[r2SCAN+rVV10] ZrO2 with an amorphous structure, reaction Zr-O + H2S → Zr-SH + H-O of one molecule with one Zr-O bond, at one 2.01 Å bond picked for a low transition state, with the attacked Zr bonded to 6 O, and the leaving O to 3 Zr at angles of 99° and 151° to the bond, with the molecule beside it, before it reacts (remark: a learned potential made the glass; other bonds change too): d(Zr–O) between the attacked and leaving atoms = 2.06 Å, r(Zr_attacked–S_molecule) = 3.37 Å, separation between the incoming molecule's S and the transferred H = 1.34 Å, interatomic distance between the departing O and the migrating H = 3.42 Å